Task: estimate the r²SCAN+rVV10 result for PbCdInCl5 in C2/c, monoclinic.
Answer: principal EFG component Vzz at the Pb site -12.2 ×10²¹ V/m², Pb quadrupolar asymmetry parameter ηQ 0.32, principal EFG component Vzz at the Cd site -4.88 ×10²¹ V/m², Cd quadrupolar asymmetry parameter ηQ 0.23, principal EFG component Vzz at the In site 6.81 ×10²¹ V/m² and In quadrupolar asymmetry parameter ηQ 0.45

Q: What does r²SCAN give for YFe2B2 in P-1?
A: The principal EFG component Vzz at the Y site is -6.56 ×10²¹ V/m² and the Y quadrupolar asymmetry parameter ηQ is 0.99.

Task: estimate the r²SCAN result for CaPd5Sn3 in Cmcm, orthorhombic.
Answer: principal EFG component Vzz at the Ca site -0.65 ×10²¹ V/m², Ca quadrupolar asymmetry parameter ηQ 0.67, magnitude of CQ(Ca) 0.642 MHz and Ca NQR frequency ν_NQR (highest line) 0.131 MHz

Task: estimate the r²SCAN result for ZrPd3Au2 in Cmmm, orthorhombic.
Answer: principal EFG component Vzz at the Zr site 2.16 ×10²¹ V/m², Zr quadrupolar asymmetry parameter ηQ 0.08, magnitude of CQ(Zr) 9.20 MHz and Zr NQR frequency ν_NQR (highest line) 2.76 MHz

Q: What does r²SCAN give for ordered Hf2Sn0.5Si0.5 in P4/mcc, tetragonal?
A: The principal EFG component Vzz at the Hf site is -5.80 ×10²¹ V/m², the Hf quadrupolar asymmetry parameter ηQ is 0.65, the magnitude of CQ(Hf) is 472 MHz, the Hf NQR frequency ν_NQR (highest line) is 96.8 MHz, the principal EFG component Vzz at the Sn site is 15.9 ×10²¹ V/m² and the Sn quadrupolar asymmetry parameter ηQ is 0.00.

Q: What does r²SCAN+rVV10 give for CsHICl in Pm, monoclinic?
A: The principal EFG component Vzz at the Cs site is 4.26 ×10²¹ V/m², the Cs quadrupolar asymmetry parameter ηQ is 0.52, the magnitude of CQ(Cs) is 0.354 MHz, the Cs NQR frequency ν_NQR (highest line) is 0.074 MHz, the principal EFG component Vzz at the H site is 1.12 ×10²¹ V/m² and the H quadrupolar asymmetry parameter ηQ is 0.02.

Q: What does r²SCAN give for KCuPaS3 in Cmcm, orthorhombic?
A: The principal EFG component Vzz at the K site is -0.52 ×10²¹ V/m², the K quadrupolar asymmetry parameter ηQ is 0.20, the magnitude of CQ(K) is 0.759 MHz, the K NQR frequency ν_NQR (highest line) is 0.382 MHz, the principal EFG component Vzz at the Cu site is -0.79 ×10²¹ V/m² and the Cu quadrupolar asymmetry parameter ηQ is 0.40.

Q: What does r²SCAN give for SrPt2O4 in P-1, triclinic?
A: The principal EFG component Vzz at the Sr site is 8.95 ×10²¹ V/m², the Sr quadrupolar asymmetry parameter ηQ is 0.55, the magnitude of CQ(Sr) is 66.0 MHz and the Sr NQR frequency ν_NQR (highest line) is 10.7 MHz.

Q: What does r²SCAN give for Ni3In2Se2 in R-3m?
A: The principal EFG component Vzz at the Ni site is 3.49 ×10²¹ V/m², the Ni quadrupolar asymmetry parameter ηQ is 0.07, the magnitude of CQ(Ni) is 13.7 MHz, the Ni NQR frequency ν_NQR (highest line) is 6.83 MHz, the principal EFG component Vzz at the Se site is -5.59 ×10²¹ V/m² and the Se quadrupolar asymmetry parameter ηQ is 0.00.

Q: What does r²SCAN give for Ca10(PO4)6Te in P-3, trigonal?
A: The principal EFG component Vzz at the P site is -1.03 ×10²¹ V/m², the P quadrupolar asymmetry parameter ηQ is 0.38, the principal EFG component Vzz at the Te site is 15.6 ×10²¹ V/m² and the Te quadrupolar asymmetry parameter ηQ is 0.00.

Task: estimate the r²SCAN+U result for Pu3Br3Cl4 in I-43d, cubic.
Answer: principal EFG component Vzz at the Br site -6.75 ×10²¹ V/m², Br quadrupolar asymmetry parameter ηQ 0.07, magnitude of CQ(Br) 50.3 MHz, Br NQR frequency ν_NQR (highest line) 25.2 MHz, principal EFG component Vzz at the Cl site -4.93 ×10²¹ V/m² and Cl quadrupolar asymmetry parameter ηQ 0.05

Q: What does r²SCAN give for BaRu2Ge2 in I4/mmm, tetragonal?
A: The principal EFG component Vzz at the Ba site is -16.3 ×10²¹ V/m², the Ba quadrupolar asymmetry parameter ηQ is 0.00, the magnitude of CQ(Ba) is 92.8 MHz, the Ba NQR frequency ν_NQR (highest line) is 46.4 MHz, the principal EFG component Vzz at the Ru site is 7.07 ×10²¹ V/m² and the Ru quadrupolar asymmetry parameter ηQ is 0.00.

Task: estimate the r²SCAN result for Pd4Pt2Sn in C2/m, monoclinic.
Answer: principal EFG component Vzz at the Sn site -2.17 ×10²¹ V/m² and Sn quadrupolar asymmetry parameter ηQ 0.30

Task: estimate the r²SCAN result for Sr4In5Ge2 in P2/m, monoclinic.
Answer: principal EFG component Vzz at the Ge site -5.93 ×10²¹ V/m², Ge quadrupolar asymmetry parameter ηQ 0.38, magnitude of CQ(Ge) 28.1 MHz and Ge NQR frequency ν_NQR (highest line) 4.63 MHz

Q: What does r²SCAN give for Pd3Pb2Te2 in Pmmn?
A: The principal EFG component Vzz at the Te site is 6.07 ×10²¹ V/m² and the Te quadrupolar asymmetry parameter ηQ is 0.77.

Q: What does r²SCAN+U give for FeVAsO6 in P42nm, tetragonal?
A: The principal EFG component Vzz at the As site is 1.13 ×10²¹ V/m², the As quadrupolar asymmetry parameter ηQ is 0.09, the magnitude of CQ(As) is 8.51 MHz and the As NQR frequency ν_NQR (highest line) is 4.26 MHz.

Q: What does r²SCAN give for Ag3ClF5 in C2/m, monoclinic?
A: The principal EFG component Vzz at the Cl site is -20.3 ×10²¹ V/m², the Cl quadrupolar asymmetry parameter ηQ is 0.70, the magnitude of CQ(Cl) is 40.1 MHz and the Cl NQR frequency ν_NQR (highest line) is 21.6 MHz.

Q: What does r²SCAN give for CaAgSeF in P4/nmm, tetragonal?
A: The principal EFG component Vzz at the Se site is 12.3 ×10²¹ V/m², the Se quadrupolar asymmetry parameter ηQ is 0.00, the principal EFG component Vzz at the F site is -0.24 ×10²¹ V/m² and the F quadrupolar asymmetry parameter ηQ is 0.00.

Task: estimate the r²SCAN result for V12Zn3Ge in Pmmm.
Answer: principal EFG component Vzz at the Ge site 1.27 ×10²¹ V/m², Ge quadrupolar asymmetry parameter ηQ 0.68, magnitude of CQ(Ge) 6.01 MHz and Ge NQR frequency ν_NQR (highest line) 0.963 MHz

Task: estimate the r²SCAN result for MgMn2Pt9 in P4/mmm, tetragonal.
Answer: principal EFG component Vzz at the Mg site 0.04 ×10²¹ V/m², principal EFG component Vzz at the Mn site -0.08 ×10²¹ V/m², Mn quadrupolar asymmetry parameter ηQ 0.00, magnitude of CQ(Mn) 0.625 MHz and Mn NQR frequency ν_NQR (highest line) 0.188 MHz

Q: What does r²SCAN+rVV10 give for AuGaTe3 in P-1?
A: The principal EFG component Vzz at the Ga site is -4.46 ×10²¹ V/m², the Ga quadrupolar asymmetry parameter ηQ is 0.44, the magnitude of CQ(Ga) is 18.4 MHz and the Ga NQR frequency ν_NQR (highest line) is 9.52 MHz.

Task: estimate the r²SCAN result for Yb2MgSi2 in P4/mbm, tetragonal.
Answer: principal EFG component Vzz at the Mg site 0.15 ×10²¹ V/m², Mg quadrupolar asymmetry parameter ηQ 0.01, magnitude of CQ(Mg) 0.735 MHz, Mg NQR frequency ν_NQR (highest line) 0.220 MHz, principal EFG component Vzz at the Si site -2.64 ×10²¹ V/m² and Si quadrupolar asymmetry parameter ηQ 0.11

Task: estimate the r²SCAN result for orthorhombic YAlO3.
Answer: principal EFG component Vzz at the Y site -6.84 ×10²¹ V/m², Y quadrupolar asymmetry parameter ηQ 0.32, principal EFG component Vzz at the Al site 0.35 ×10²¹ V/m², Al quadrupolar asymmetry parameter ηQ 0.53, magnitude of CQ(Al) 1.24 MHz and Al NQR frequency ν_NQR (highest line) 0.355 MHz

Task: estimate the r²SCAN result for NiPd4 in I4/mmm, tetragonal.
Answer: principal EFG component Vzz at the Ni site 1.48 ×10²¹ V/m², Ni quadrupolar asymmetry parameter ηQ 0.00, magnitude of CQ(Ni) 5.81 MHz and Ni NQR frequency ν_NQR (highest line) 2.90 MHz